Calculated properties

LAK on r²SCAN geometries gives an In atom (bonded to 6 O at 2.07 to 2.62 Å) in amorphous In-Ga-Zn oxide (In:Ga:Zn = 2:2:1) (defect-free, quenched sample 4) (remark: such values missed their lab check, which had only other elements; a learned potential made the glass) a quadrupole coupling constant C_Q of ¹¹⁵In of 205 MHz. HSE06 on r²SCAN geometries gives a Ga atom (bonded to 5 O; 3.17 Å from the defect) at an O vacancy holding two H (charge +2; as one H on metal and a hydroxyl; the missing O was bonded to 1 In and 2 Ga; nearest metals In at 2.0 Å, Ga at 2.2 Å, Ga at 2.2 Å, Ga at 3.2 Å and In at 3.3 Å) in amorphous In-Ga mixed oxide with a molar In-to-Ga ratio of 1:1 (remark: such values missed their lab check; a learned potential made the glass; the structure isn't a minimum in HSE06) a ⁷¹Ga C_Q of 20.6 MHz. optB88-vdW//rev-vdW-DF2 gives the elementary step CHNC(CH<sub>3</sub>)NC* + * → CH<sub>3</sub>C(N)NC* + CH* on Ir(111) (remark: the same calculation in rev-vdW-DF2 missed its lab check) an E<sub>a</sub> from the adsorbed reactant of 1.50 eV. In the lab, ZrP (Fm-3m) shows a = 5.27 Å (NaCl type). RPBE gives cubic ZrP a unit-cell edge length a of 5.3193 Å. transition-state theory on RPBE with r²SCAN+rVV10's prefactor predicts that a single Cu adatom on Ru(0001) under 3% of biaxial compression (remark: not checked against measurements; only a scale, as the barrier is under 3 kT) has a rate constant k<sub>hop</sub>(100 °C) per path, easiest direction of 1.3e+11 s⁻¹, a rate constant k<sub>hop</sub>(250 °C) per path, easiest direction of 2.7e+11 s⁻¹ and a rate constant k<sub>hop</sub>(400 °C) per path, easiest direction of 4.2e+11 s⁻¹. transition-state theory on r²SCAN+rVV10 predicts that the reaction O-H* + B2H6 → O-BH2* + BH3* + H2 (with further changes of bonds) on amorphous Si<sub>2</sub>N<sub>2</sub>O (1.7 NH<sub>2</sub>/nm², 3.4 OH/nm², 3.4 NH/nm²) (A = 1.18 nm², P = 10 Pa) (remark: this method missed its lab check on sticking probabilities; a lower path may exist; its edge-sharing tetrahedra may be unusually reactive; one patch of a glass that a learned potential made; other bonds change too; the slab has a lower form) has a log10 of the net rate per site in s⁻¹ at 150 °C, ignoring competing reactions of -4.9, a log10 of the net rate per site in s⁻¹ at 250 °C, ignoring competing reactions of -3.8, a log10 of the net rate per site in s⁻¹ at 350 °C, ignoring competing reactions of -3.0 and a log10 of the net rate per site in s⁻¹ at 450 °C, ignoring competing reactions of -2.4. ωB97M-V/C-PCM//B3LYP-D4 with no outer waters and a literature proton hydration energy gives the ionization equilibrium C<sub>6</sub>H<sub>9</sub>N<sub>3</sub>O<sub>2</sub> ⇌ H⁺ + C<sub>6</sub>H<sub>8</sub>N<sub>3</sub>O<sub>2</sub>⁻ (aqueous) (ligand, in any protonation state: L-histidinate) (remark: the same calculation in ωB97M-V/SMD missed its lab check) a pK_a at 25 °C of 10.7. CCSD(T)//PBE0-D3(BJ) gives the gas-phase reaction SnH2Et2 → SnHEt2 + H a BDE_298 of 319.8 kJ mol⁻¹. ωB97M-V//ωB97X-D3(BJ) gives the gas-phase dissociative electron attachment e⁻ + HfCl2(NMe2)2 → HfCl2(NMe2) + NMe2⁻ (remark: not checked against measurements) a reaction threshold energy from thermochemistry at 0 K of 3.69 eV. DFT-r2SCAN gives a (0001)-oriented Si<sub>3</sub>N<sub>4</sub> surface in #176 (β-Si3N4-type structure, 17.4 Å slab, relaxed in the 1×1 cell, cut between atomic planes 1.45 Å apart, with Si and N outermost on both sides, on one of the slab's two faces, for the Si atom 0.61 Å below the outermost atom) (remark: may depend on the slab's thickness) an outward displacement from the ideal bulk position of -0.13 Å, a lateral displacement from the bulk site (the lower of its 2 distinct values) of 0.64 Å, a lateral displacement from the bulk site (the higher of its 2 distinct values) of 0.65 Å, a q<sub>Bader</sub> of 3.04 e and a nearest Si–N separation of 1.678 Å. ωB97M-V/SMD//B3LYP-D4 gives the second transition state in the aqueous cleavage of the Si-C bond of Si(OH)3-CH=CH2 (a cluster model of a low-k film, as made or after a plasma) by HF (3 further explicit waters, etchant at 1 mol/L, associative path; at this point: Si-C breaks and H transfer) a Wiberg bond index (WBI) for the Si-C bond to the departing group of 0.42, an intrinsic atomic orbital (IAO) charge on the Si center of 1.87 e and a leaving-carbon IAO charge of -0.64 e. rev-vdW-DF2//r²SCAN+rVV10 predicts that the reaction O-H* + HfCpCl3 → O-HfCl3* + CpH (HfCpCl3 = trichloro(cyclopentadienyl)hafnium) on amorphous SiO2 with 4.1 OH per nm² (1.45 nm² cell) (remark: r2SCAN+rVV10 missed its lab check on barriers; one patch of a glass that a learned potential made; the adsorbed and transition states count from slightly different forms of the surface; the reference surface relaxed to a lower form; the slab has a lower form) has a surface reaction barrier starting from the adsorbed state of 1.02 eV.